Computed values

Calculations on yttrium vanadium germanide (YVGe) in #129 with GGA-PBEsol yield a volume of 18.9 Å³ per atom.
With PET-OMat-S (machine-learned potential), we obtain for a neutral missing Al atom in intermetallic Pd9Al2Bi in #123 (48-atom cell, from the pure elements) a formation energy of 3.57 eV.
With rVV10, we obtain for a substitutional Sc impurity at the Ca site in rock salt CaO (1 in 16) (remark: doubtful: it includes the strain energy of another functional's geometry) a substitution energy of 0.74 eV.
With rVV10, we obtain for As3Te4 in C2/m a volume of 29.3 Å³ per atom.